We ran PET-OMat-S (machine-learned potential) on the trigonal UCu2P2 (11-20) surface (No. 164) (7.7 Å thin film) and found that its surface energy per unit area is 1.17 J/m^2.

We ran MS1 on the orthorhombic Mg2ZnO3 (010) surface (No. 40) (11.9 Å thin film) (remark: doubtful: it includes the strain energy of another functional's geometry) and found that its surface energy per unit area is 0.85 J/m^2.